Calculated properties

shorted capacitor of tetragonal (P4mm) PbTiO3 (001) on SrO-ended SrRuO3(001) and under Ag(001), 17 cation planes thick, ending in TiO2, cubic perovskite SrRuO3 and fcc Ag strained to fit the film, abrupt single-domain model, polarized away from the top interface, reached by spontaneous reversal from the opposite polarity, planes counted from the interface that the polarization points away from
functional: r2SCAN+rVV10
remark: not checked against measurements; the top electrode is strained by up to 5.0%
out-of-plane polar offset Δz(cation–anion) at cation plane 7: 0.25 angstrom
out-of-plane polar offset Δz(cation–anion) at cation plane 8: 0.31 angstrom
out-of-plane polar offset Δz(cation–anion) at cation plane 9: 0.25 angstrom
out-of-plane polar offset Δz(cation–anion) at cation plane 10: 0.31 angstrom
out-of-plane polar offset Δz(cation–anion) at cation plane 11: 0.25 angstrom
out-of-plane polar offset Δz(cation–anion) at cation plane 12: 0.31 angstrom

wurtzite AlN(0001) thin film sandwiched between RhAl(110) electrodes under short-circuit conditions, 8 cation planes thick, CsCl-type RhAl strained to fit the film, abrupt single-domain model, polarized from bottom to top, with one N moved from the film's outermost layer into the electrode at the bottom interface, one per 83 Å², neutral cell, planes counted from the interface that the polarization points away from
functional: r2SCAN+rVV10
remark: not checked against measurements; the electrode is strained by up to 6.4%; an electrode reconstructed
out-of-plane polar offset Δz(cation–anion) at cation plane 7: 0.59 angstrom
out-of-plane polar offset Δz(cation–anion) at cation plane 8: 0.62 angstrom